{"compound": "the gas-phase reaction CH2CHNCCH2 → CH2CNH + C2H2", "method": "r2SCAN+rVV10//PBE0-D3(BJ)", "remark": "the same calculation in ωB97M-V missed its lab check on main-group barriers", "activation enthalpy ΔH‡ at 298 K, one step [kJ/mol]": 335.3}